First-principles data

We ran HSE06 on r²SCAN geometries on an O atom (bonded to 1 In and 2 Ga; 3.95 Å from the defect) at interstitial H (charge -1; as a hydroxyl; nearest metals Ga at 2.4 Å, Zn at 2.5 Å, Zn at 2.5 Å, Zn at 2.9 Å and Ga at 3.1 Å) in amorphous InGaZnO4 of low density (5.53 g/cm³) (remark: such values missed their lab check; a learned potential made the glass; it may ionize in a larger cell; metals trap two of the electrons, and in HSE06 such forms are almost never as stable as charge +1; includes a lasting rearrangement of the glass) and found that its ¹⁷O NMR quadrupolar coupling parameter C_Q is 4.26 MHz.